crystal & symmetry & method & result \\
\hline
Cs₃NiO₃ & #38 & PBE0 & heat of formation -1.15 eV atom⁻¹ \\
RbCdAs & #129 & DFT-PBE & volumetric mass density 4.93 g/cm^3; formation energy with respect to competing phases -67 meV per atom; energy of cohesion 1.90 eV atom⁻¹ \\